Calculated properties

1. layered hexagonal phase of GaN containing calcium at 16.7% and silicon at 16.7% of the cation sites, constrained to stay flat, -2% biaxial strain relative to the wurtzite phase's (0001) plane, one Ga32Ca8Si8N48 SQS cell: r2SCAN+rVV10 effective number of nearest neighbors of Ga 3.3, average bond length of Ga 1.892 Å, effective number of nearest neighbors of Ca 4.5, average bond length of Ca 2.325 Å, effective number of nearest neighbors of Si 3.7, average bond length of Si 1.741 Å
2. layered hexagonal phase of GaN containing calcium at 12.5% and germanium at 12.5% of the cation sites, constrained to stay flat, fully relaxed Ga36Ca6Ge6N48 supercell, one special quasi-random structure: r2SCAN+rVV10 effective number of nearest neighbors of Ga 3.7, average bond length of Ga 1.967 Å, effective number of nearest neighbors of Ge 4.2, average bond length of Ge 1.938 Å, effective number of nearest neighbors of Ca 4.7, average bond length of Ca 2.265 Å
3. Ga,V co-doped antipolar orthorhombic Pbca ZrO2 with 3.12% Ga and 3.12% V on the cation sites, fully relaxed Zr30GaVO64 supercell, one special quasi-random structure: r2SCAN+rVV10 effective number of nearest neighbors of Ga 5.7, average bond length of Ga 2.038 Å, effective number of nearest neighbors of Zr 6.8, average bond length of Zr 2.146 Å, effective number of nearest neighbors of V 5.0, average bond length of V 1.904 Å
4. Nd-substituted GaN in the zinc blende structure, with a Nd cation site fraction of 25%, fully relaxed Ga36Nd12N48 supercell, one special quasi-random structure: r2SCAN+rVV10 effective number of nearest neighbors of Ga 4.0, average bond length of Ga 1.972 Å, effective number of nearest neighbors of Nd 4.0, average bond length of Nd 2.306 Å, effective number of nearest neighbors of N 3.5, average bond length of N 1.998 Å
5. rutile TiO2 with 2 Ga for Ti and 1 W for Ti in 16 formula units, lowest arrangement found, stress-free, space group Fmm2: r2SCAN+rVV10 (remark: not checked against measurements) effective number of neighbours coordinating gallium 6, largest gallium shift from the ideal position 0.02 Å, average W bond length 1.913 Å, length of the shortest bond to any tungsten atom 1.873 Å, effective number of neighbours coordinating tungsten 5.9, largest tungsten shift from the ideal position 0.05 Å
6. layered hexagonal phase of GaN containing zinc at 8.33% and silicon at 8.33% of the cation sites, constrained to stay flat, +2% biaxial strain relative to the wurtzite phase's (0001) plane, one Ga40Zn4Si4N48 SQS cell: r2SCAN+rVV10 effective number of nearest neighbors of Ga 3.3, average bond length of Ga 1.893 Å, effective number of nearest neighbors of Zn 3.1, average bond length of Zn 1.929 Å, effective number of nearest neighbors of Si 3.6, average bond length of Si 1.773 Å